compound, case, theory, remark, ¹⁷O C_Q [MHz]
amorphous In-Ga-Zn oxide (In:Ga:Zn = 2:1:1), "O atom (bonded to 3 In and 1 Ga at 1.93 to 2.44 Å), defect-free, quenched sample 4", r2SCAN with semicore states, such values missed their lab check; a learned potential made the glass, -1.80